Hf2TaNbC4 (space group C2/m, monoclinic), substitutional Y on the Hf site (site 3 of 3), 12.5% Y by r2SCAN -> unit-cell parameter a 21.26 Å, b-axis lattice constant 3.226 Å, c 5.590 Å, avg. dopant–NN distance (6 neighbors) 2.389 Å, atomic volume change ΔΩ/Ω0 1.419 %
Mg4ZnO5 (space group R-3m), Ag substituting for Zn, 1 in 4 by r2SCAN -> unit-cell parameter a 2.992 Å, c 36.75 Å, avg. dopant–NN distance (6 neighbors) 2.247 Å, atomic volume change ΔΩ/Ω0 1.686 %
ScGeBiTe4 (space group R3m), Ti substituting for Sc, 1 in 4 by r2SCAN+rVV10 -> unit-cell parameter a 4.223 Å, c 41.25 Å, avg. dopant–NN distance (6 neighbors) 2.890 Å, atomic volume change ΔΩ/Ω0 -1.039 %
CsRbSiBrI5 (space group Imm2, orthorhombic) by PBEsol -> unit-cell parameter a 7.902 Å, b-axis lattice constant 7.944 Å, c 11.07 Å, ρ 4.592 g/cm^3, average nearest-neighbor distance 2.894 Å, shortest interatomic distance 2.407 Å
Te6O11Br2 (space group Cmcm, orthorhombic), substitutional S on the Br site, 1 in 4 by PBE+D3(BJ) -> unit-cell parameter a 11.68 Å, b-axis lattice constant 6.898 Å, c 15.68 Å, avg. dopant–NN distance (19 neighbors) 3.527 Å, atomic volume change ΔΩ/Ω0 -0.324 %
Ga5AlN6 (space group P3m1, trigonal), substitutional Pb on the Ga site (site 5 of 5), 1 in 20 by r2SCAN -> unit-cell parameter a 3.193 Å, c 15.63 Å, avg. dopant–NN distance (4 neighbors) 2.205 Å, atomic volume change ΔΩ/Ω0 2.518 %
In3P2Sb (space group P3m1) by PBE -> unit-cell parameter a 4.369 Å, c 10.75 Å
xenotime YPO4 by r2SCAN -> unit-cell parameter a 6.904 Å, c 6.026 Å, ρ 4.253 g/cm^3, average nearest-neighbor distance 1.670 Å, shortest interatomic distance 1.541 Å; vs lab value: a = 6.885, c = 5.982 Å, density 4.307 g/cm³ (xenotime, 298 K)
SrPtAs (space group P63/mmc, hexagonal) by PBE -> unit-cell parameter a 4.295 Å, c 9.099 Å, ρ 8.169 g/cm^3, average nearest-neighbor distance 2.775 Å, shortest interatomic distance 2.480 Å; vs lab value: a = 4.246, c = 8.967 Å (modified Ni2In type)
In2GaAsSb2 (space group Imm2, orthorhombic), substitutional Cd on the In site, 10% Cd by r2SCAN -> unit-cell parameter a 4.377 Å, b-axis lattice constant 13.32 Å, c 6.281 Å, avg. dopant–NN distance (4 neighbors) 2.745 Å, atomic volume change ΔΩ/Ω0 -0.705 %
Sr2HfTiO6 (space group I4/m, tetragonal), substitutional Ga on the Ti site, 1 in 4 by PBEsol -> unit-cell parameter a 5.614 Å, c 8.029 Å, avg. dopant–NN distance (6 neighbors) 1.982 Å, atomic volume change ΔΩ/Ω0 0.336 %
CdZn2Te3 (space group P3m1, trigonal) by PBE -> unit-cell parameter a 4.467 Å, c 11.01 Å
TaWS4 (space group P-6m2), under +1% of biaxial strain in the (0001) plane by PBE+D3(BJ) -> unit-cell parameter a 3.260 Å, c 12.00 Å
InGaSSe, isolated sheet by PBE -> unit-cell parameter a 3.865 Å, height difference Δz between the highest and lowest atoms 5.018 Å
Sn2Si3Ge5 (space group Imm2) by PBE -> unit-cell parameter a 4.130 Å, b-axis lattice constant 20.70 Å, c 5.826 Å
Y2Pt2SiTe (space group R3m, rhombohedral) by PBEsol -> unit-cell parameter a 4.529 Å, c 22.50 Å
BN, slab model of the (110) surface, about 8 Å thick by PBEsol -> unit-cell parameter a 2.555 Å, b-axis lattice constant 3.613 Å, average nearest-neighbor distance 1.511 Å, height difference Δz between the highest and lowest atoms 6.359 Å
AlCu (space group P4/mmm, tetragonal), substitutional Ag on the Cu site, under +1.5% of biaxial strain in the (001) plane, 1 in 16 by PBEsol -> unit-cell parameter a 2.860 Å, c 3.239 Å, avg. dopant–NN distance (14 neighbors) 2.801 Å, atomic volume change ΔΩ/Ω0 2.194 %
PbF2 (space group Immm, orthorhombic), under +1.6% of biaxial strain in the (110) plane by PBEsol -> unit-cell parameter a 4.091 Å, b-axis lattice constant 4.234 Å, c 5.987 Å
ordered NbBr2.5Cl1.5 (space group Cm, monoclinic) by PBE+D3(BJ) -> unit-cell parameter a 12.15 Å, b-axis lattice constant 6.955 Å, c 8.618 Å, ρ 4.205 g/cm^3, average nearest-neighbor distance 2.484 Å, cell angle beta (conventional cell) 131.4 deg
KLiNb2O6 (space group P1, triclinic), substitutional Ti on the Nb site (3-fold site), 1 in 6 by PBE (remark: doubtful) -> unit-cell parameter a 5.342 Å, c 6.978 Å
ordered InSe0.5S0.5 (space group Pmn21, orthorhombic) by PBEsol -> unit-cell parameter a 4.036 Å, b-axis lattice constant 10.87 Å, c 4.424 Å
In2Al2As2SbP (space group Pm, monoclinic) by PBE -> unit-cell parameter a 6.012 Å, b-axis lattice constant 4.251 Å, c 8.510 Å, cell angle beta (conventional cell) 90.31 deg
spinel Ge2SiN4 by r2SCAN -> unit-cell parameter a 8.061 Å
CsCdI3 (space group Pm-3m, cubic) by r2SCAN -> unit-cell parameter a 5.982 Å, ρ 4.856 g/cm^3, average nearest-neighbor distance 3.239 Å, average bond length from I to its 2 closest atoms 2.991 Å
WGeSi (space group Cmcm, orthorhombic) by LDA -> unit-cell parameter a 4.580 Å, b-axis lattice constant 7.953 Å, c 4.575 Å, ρ 11.34 g/cm^3, average nearest-neighbor distance 2.613 Å, shortest interatomic distance 2.612 Å
HfNb3N4 (space group Imm2) by PBE -> unit-cell parameter a 3.018 Å, b-axis lattice constant 11.09 Å, c 5.235 Å, ρ 9.724 g/cm^3, average nearest-neighbor distance 2.211 Å, shortest interatomic distance 2.202 Å
ordered Li0.8Na0.2F (space group I4/mmm, tetragonal), substitutional Cd on the Li site (site 1 of 2), 1 in 20 by PBEsol -> unit-cell parameter a 3.028 Å, c 21.17 Å, avg. dopant–NN distance (6 neighbors) 2.365 Å, atomic volume change ΔΩ/Ω0 6.150 %
Ti2NbCN2 (space group P3m1, trigonal) by PBE -> unit-cell parameter a 3.064 Å, c 7.519 Å
Na2AgIn3S6 (space group C2/m, monoclinic), substitutional P on the S site (site 2 of 2), 1 in 18 by PBEsol -> unit-cell parameter a 6.564 Å, b-axis lattice constant 11.37 Å, c 6.841 Å, avg. dopant–NN distance (6 neighbors) 2.714 Å, atomic volume change ΔΩ/Ω0 0.145 %
TiSiO4 (space group Pnc2, orthorhombic) by PBE -> unit-cell parameter a 4.759 Å, b-axis lattice constant 4.402 Å, c 5.224 Å
AgAlSSe (space group R3m, rhombohedral), under +3% of biaxial strain in the (0001) plane (on the ordered crystal's own axes) by PBE -> unit-cell parameter a 4.208 Å, c 19.58 Å